formula & system & functional & remark & result \\
\hline
gaseous Ge(NHMe)(NEtMe) & name: (ethylmethylamido)(methylamido)germanium & PBE0-D3(BJ)//ωB97X-D3(BJ) & not checked against measurements & VIE 7.68 eV; adiabatic ionisation potential (AIP) 7.31 eV \\
gaseous Mo(CO)5(CNMe) & name: pentacarbonyl(methyl isocyanide)molybdenum & PBE0-D3(BJ)//ωB97X-D3(BJ) & - & VIE 7.81 eV \\
gaseous SeMe(SMe) & name: (methanethiolato)(methyl)selenium & ωB97M-V//ωB97X-D3(BJ) & not checked against measurements & VIE 8.60 eV; adiabatic ionisation potential (AIP) 7.87 eV; adiabatic EA 0.36 eV; vertical detachment energy of the anion 1.76 eV \\
gaseous SiH2(NMe2) & name: (dimethylamido)dihydridosilicon & CCSD(T)//ωB97X-D3(BJ) & not checked against measurements & VIE 6.94 eV; adiabatic ionisation potential (AIP) 6.23 eV; electron affinity (vertical) 0.38 eV; adiabatic EA 1.13 eV; vertical detachment energy of the anion 1.92 eV \\
gaseous TaO(OH)3 & name: trihydroxooxotantalum & CCSD(T)//ωB97X-D3(BJ) & not checked against measurements & VIE 11.83 eV; adiabatic ionisation potential (AIP) 10.30 eV \\
gaseous InH & name: indium monohydride & r²SCAN-D4//ωB97X-D3(BJ) & not checked against measurements & VIE 7.89 eV; adiabatic ionisation potential (AIP) 7.88 eV; electron affinity (vertical) 0.44 eV; adiabatic EA 0.46 eV; vertical detachment energy of the anion 0.45 eV \\
gaseous MoCl2Br2 & name: dibromodichloromolybdenum & CCSD(T)//ωB97X-D3(BJ) & not checked against measurements & VIE 8.60 eV; adiabatic ionisation potential (AIP) 8.57 eV; electron affinity (vertical) 2.08 eV; adiabatic EA 2.89 eV; vertical detachment energy of the anion 3.48 eV \\
gaseous Rh(NH2)2 & name: diamidorhodium & r²SCAN-D4//ωB97X-D3(BJ) & not checked against measurements & VIE 7.67 eV; electron affinity (vertical) 1.07 eV \\
gaseous Ta(OH)3 & name: trihydroxotantalum & r²SCAN-D4//ωB97X-D3(BJ) & not checked against measurements & VIE 6.17 eV; adiabatic ionisation potential (AIP) 6.07 eV \\
gaseous Zn(CF3) & name: (trifluoromethyl)zinc & r²SCAN-D4//ωB97X-D3(BJ) & not checked against measurements & VIE 8.55 eV; adiabatic ionisation potential (AIP) 8.25 eV; electron affinity (vertical) 1.37 eV; adiabatic EA 1.62 eV; vertical detachment energy of the anion 1.95 eV \\
gaseous GaMe(NMe2) & name: (dimethylamido)(methyl)gallium & ωB97M-V//ωB97X-D3(BJ) & not checked against measurements & VIE 7.30 eV; adiabatic ionisation potential (AIP) 6.08 eV; electron affinity (vertical) 0.80 eV; adiabatic EA 1.29 eV; vertical detachment energy of the anion 1.61 eV \\
gaseous SnMe3(NC4H8) & name: trimethyl(pyrrolidino)tin & PBE0-D3(BJ)//ωB97X-D3(BJ) & not checked against measurements & VIE 7.37 eV; adiabatic ionisation potential (AIP) 6.59 eV \\
gaseous Al(OMe) & name: methoxoaluminium & ωB97M-V//ωB97X-D3(BJ) & not checked against measurements & VIE 8.96 eV; adiabatic ionisation potential (AIP) 8.84 eV \\
gaseous GeCl3(NHMe) & name: trichloro(methylamino)germane & ωB97M-V//ωB97X-D3(BJ) & not checked against measurements & VIE 9.86 eV; adiabatic ionisation potential (AIP) 9.05 eV; adiabatic EA 1.46 eV; vertical detachment energy of the anion 3.29 eV \\
gaseous Mo(EtCp)(NO) & name: (ethylcyclopentadienyl)(nitrosyl)molybdenum & ωB97M-V//ωB97X-D3(BJ) & not checked against measurements; a ground state's spin is unsure; spin-contaminated & VIE 6.45 eV; adiabatic ionisation potential (AIP) 6.19 eV \\
gaseous InH3(py) & name: trihydrido(pyridine)indium & ωB97M-V//ωB97X-D3(BJ) & not checked against measurements & VIE 9.30 eV; ionization energy (adiabatic, cation in loosely held pieces) 7.43 eV; electron affinity (vertical) 0.13 eV; adiabatic EA 0.58 eV; vertical detachment energy of the anion 0.85 eV \\